Q: What does PBEsol give for a neutral H interstitial defect in CoCa5O6 (C2/m, no. 12) (36-atom cell, from the pure elements)?
A: The formation energy is 0.2 eV.

Q: What does HSE06 give for a neutral Bi-on-Ag antisite in Cs4Ag2PBi (Amm2) (32-atom cell, from the pure elements) (remark: doubtful: it includes the strain energy of another functional's geometry)?
A: The formation energy is 0.6 eV.

Task: estimate the MACE-MPA-0 (machine-learned potential) result for the neutral Ga vacancy (12-fold site) in Ga5CoDy (P4/mmm, no. 123) (28-atom cell, from the pure elements).
Answer: formation energy 1.3 eV

Task: estimate the r²SCAN+SOC result for the neutral Se vacancy (site 2 of 3) in Zn5HgS3Se3 (Pm, no. 6) (24-atom cell, from the pure elements) (remark: doubtful: it includes the strain energy of another functional's geometry).
Answer: formation energy 4.0 eV